First-principles data

FeAgO4 (I-4), +0.8% biaxial strain in the (100) plane by GGA-PBEsol => magnetic moment 0.17 μB/atom
YMn2Co2 (I4/mmm) by TM (remark: not the ground state) => magnetic moment 1.07 μB/atom